With r2SCAN, we obtain for Ti8RhPd3 (P4/mmm) a Ti-3d N(EF) per eV per Ti atom of 0.60, a Rh-4d N(EF) per eV per Rh atom of 0.38 and a Pd-4d N(EF) per eV per Pd atom of 0.23.
Calculations on Y2PdGe2 (C2/m) with r2SCAN yield an Y-4d N(EF) per eV per Y atom of 0.63, a Pd-4d N(EF) per eV per Pd atom of 0.22, a Ge-4s N(EF) per eV per Ge atom of 0.013 and a Ge-4p N(EF) per eV per Ge atom of 0.23.
With r2SCAN, we obtain for MnPd6Ga5 (Cmmm) a Mn-3d N(EF) per eV per Mn atom of 0.27, a Pd-4d N(EF) per eV per Pd atom of 0.23, a Ga-4s N(EF) per eV per Ga atom of 0.095 and a Ga-4p N(EF) per eV per Ga atom of 0.31.
Calculations on YZrRh (P-62m) with r2SCAN yield an Y-4d N(EF) per eV per Y atom of 0.89, a Zr-4d N(EF) per eV per Zr atom of 1.24 and a Rh-4d N(EF) per eV per Rh atom of 0.35.
Calculations on Y6RuTe5 (C2/m) with r2SCAN+rVV10 yield an Y-4d N(EF) per eV per Y atom of 0.59, a Ru-4d N(EF) per eV per Ru atom of 0.11, a Te-5s N(EF) per eV per Te atom of 0.004 and a Te-5p N(EF) per eV per Te atom of 0.057.
Calculations on Hf2RuSi2 (Immm) with r2SCAN yield a Hf-5d N(EF) per eV per Hf atom of 0.59, a Ru-4d N(EF) per eV per Ru atom of 0.70 and a Si-3p N(EF) per eV per Si atom of 0.11.
With r2SCAN, we obtain for MgPd9Te2 (P4/mmm) a Pd-4d N(EF) per eV per Pd atom of 0.59, a Te-5s N(EF) per eV per Te atom of 0.070 and a Te-5p N(EF) per eV per Te atom of 1.00.
Calculations on Ti2Fe2Co2InGa (P-4m2) with r2SCAN yield a Ti-3d N(EF) per eV per Ti atom of 0.28, a Fe-3d N(EF) per eV per Fe atom of 0.83, a Co-3d N(EF) per eV per Co atom of 0.37, an In-5s N(EF) per eV per In atom of 0.015, an In-5p N(EF) per eV per In atom of 0.12 and a Ga-4s N(EF) per eV per Ga atom of 0.010.
Calculations on ErAsSe (Pnma) with r2SCAN yield an Er-5d N(EF) per eV per Er atom of 0.002, an As-4s N(EF) per eV per As atom of 0.003, an As-4p N(EF) per eV per As atom of 0.016 and a Se-4p N(EF) per eV per Se atom of 0.002.
With r2SCAN, we obtain for Mg3RhIn3 (C2/m) a Rh-4d N(EF) per eV per Rh atom of 0.39, an In-5s N(EF) per eV per In atom of 0.070 and an In-5p N(EF) per eV per In atom of 0.38.
With r2SCAN, we obtain for Sc3PdGa3Si2 (P-62m) a Sc-3d N(EF) per eV per Sc atom of 0.66, a Pd-4d N(EF) per eV per Pd atom of 0.27, a Ga-4s N(EF) per eV per Ga atom of 0.066, a Ga-4p N(EF) per eV per Ga atom of 0.21 and a Si-3p N(EF) per eV per Si atom of 0.15.
Calculations on Ba2Cd (I4/mmm) with r2SCAN+rVV10 yield a Ba-5d N(EF) per eV per Ba atom of 1.09 and a Cd-4d N(EF) per eV per Cd atom of 0.011.